Calculated properties

F on O's site in C14H8Cu2N6O (space group C2/c) was studied in r2SCAN+rVV10 with HSE06 band edges, where its unpaired electrons (charge 0) equals 1 and its unpaired electrons (charge -1) equals 0.00.

Within r2SCAN with HSE06 band edges, K vacancy in KPt2S3 (space group R-3m) (remark: further charges may be stable) is found to have a unpaired electrons (charge 0) of 1 and a unpaired electrons (charge -1) of 0.00.